Calculated properties

According to transition-state theory on r2SCAN+rVV10, the reaction Si-CH3 + HCl → Si-Cl + CH4 of one molecule with one Si-CH3 bond in non-crystalline SiCN hydrogenated to 39 at.% H (cell formula Si36N22C28H54) (at one 1.87 Å bond picked as typical, with the attacked Si bonded to 1 H and 3 C, and the leaving C to 3 H and 1 Si at angles of 105°, 113° and 114° to the bond) (remark: not checked against measurements; the glass is a bond-switching model; the highest of 2 saddles; a higher saddle may lie on the way; no tunnelling or back reaction) has a lg A at 25 °C (prefactor A in s⁻¹, incl. ZPVE contribution) of 13.4, a base-10 logarithm of the unimolecular rate constant in s⁻¹ for reaction of the pre-reactive complex at 400 °C of 1.3, a lg r at 400 °C (reaction frequency r per bond in s⁻¹, gas uptake equilibrated at 1 bar) of -1.6, a lg A at 400 °C (prefactor A in s⁻¹, incl. ZPVE contribution) of 13.3, a base-10 logarithm of the unimolecular rate constant in s⁻¹ for reaction of the pre-reactive complex at 900 °C of 6.4 and a lg r at 900 °C (reaction frequency r per bond in s⁻¹, gas uptake equilibrated at 1 bar) of 1.8.
At the transition-state theory on r2SCAN+rVV10 level, the reaction Si-O + HBr → Si-Br + H-O of one molecule with one Si-O bond in Si27C18O45H54 model of organosilicate glass (SiCOH) with a methyl-to-silicon ratio of 2:3 (at one 1.61 Å bond picked as typical, with the attacked Si bonded to 4 O, and the leaving O to 2 Si at an angle of 145° to the bond) (remark: not checked against measurements; the glass is a bond-switching model; rough, as the saddle's unstable mode wasn't resolved; no tunnelling or back reaction) shows a lg A at 25 °C (prefactor A in s⁻¹, incl. ZPVE contribution) of 10.3, a base-10 logarithm of the unimolecular rate constant in s⁻¹ for reaction of the pre-reactive complex at 400 °C of -1.6, a lg r at 400 °C (reaction frequency r per bond in s⁻¹, gas uptake equilibrated at 1 bar) of -5.7, a lg A at 400 °C (prefactor A in s⁻¹, incl. ZPVE contribution) of 11.0, a base-10 logarithm of the unimolecular rate constant in s⁻¹ for reaction of the pre-reactive complex at 900 °C of 4.0 and a lg r at 900 °C (reaction frequency r per bond in s⁻¹, gas uptake equilibrated at 1 bar) of -1.1.
According to transition-state theory on r2SCAN+rVV10, the reaction Si-Si + H2O → Si-OH + H-Si of one molecule with one Si-Si bond in a-SiC:H with 42 at.% H (modeled as Si40C44H60) (at one 2.4 Å bond picked as typical, with the attacked Si bonded to 1 H, 1 C and 2 Si, and the leaving Si to 3 C and 1 Si at angles of 89°, 111° and 119° to the bond) (remark: not checked against measurements; the glass is a bond-switching model; no tunnelling or back reaction) has a lg A at 25 °C (prefactor A in s⁻¹, incl. ZPVE contribution) of 12.8, a base-10 logarithm of the unimolecular rate constant in s⁻¹ for reaction of the pre-reactive complex at 400 °C of -12.2, a lg r at 400 °C (reaction frequency r per bond in s⁻¹, gas uptake equilibrated at 1 bar) of -15.5, a lg A at 400 °C (prefactor A in s⁻¹, incl. ZPVE contribution) of 12.0, a base-10 logarithm of the unimolecular rate constant in s⁻¹ for reaction of the pre-reactive complex at 900 °C of -2.2 and a lg r at 900 °C (reaction frequency r per bond in s⁻¹, gas uptake equilibrated at 1 bar) of -6.8.
At the transition-state theory on r2SCAN+rVV10 level, the reaction Si-O + NH3 → Si-NH2 + H-O of one molecule with one Si-O bond in SiO2 glass (at one 1.65 Å bond picked for a low transition state and for a low product, with the attacked Si bonded to 4 O, and the leaving O to 2 Si at an angle of 157° to the bond) (remark: not checked against measurements; a learned potential made the glass; no tunnelling or back reaction) shows a lg A at 900 °C (prefactor A in s⁻¹, incl. ZPVE contribution) of 13.3.
At the transition-state theory on r2SCAN+rVV10 level, the reaction B-O + HF → B-F + H-O of one molecule with one B-O bond in BPSG with an atomic ratio B:P:Si = 3:2:14 (modeled as Si28B6P4O75) (at one 1.37 Å bond picked for a low transition state, with the attacked B bonded to 3 O, and the leaving O to 1 B and 1 Si at an angle of 127° to the bond) (remark: not checked against measurements; the glass is a bond-switching model; no tunnelling or back reaction) shows a lg A at 25 °C (prefactor A in s⁻¹, incl. ZPVE contribution) of 13.3, a base-10 logarithm of the unimolecular rate constant in s⁻¹ for reaction of the pre-reactive complex at 400 °C of 5.1, a lg r at 400 °C (reaction frequency r per bond in s⁻¹, gas uptake equilibrated at 1 bar) of 1.8, a lg A at 400 °C (prefactor A in s⁻¹, incl. ZPVE contribution) of 12.4, a base-10 logarithm of the unimolecular rate constant in s⁻¹ for reaction of the pre-reactive complex at 900 °C of 7.9 and a lg r at 900 °C (reaction frequency r per bond in s⁻¹, gas uptake equilibrated at 1 bar) of 3.5.